{"compound": "Cd3Ni2Pd", "space_group": "P4/mmm, tetragonal", "method": "GGA-PBEsol", "average volume per atom [Å3/atom]": 15}